Computed values

Formula & System & Theory & Average electron effective mass [m₀] \\
\hline
cubic aluminum trifluoride & +1% (001) biaxial strain & WC & 0.59 \\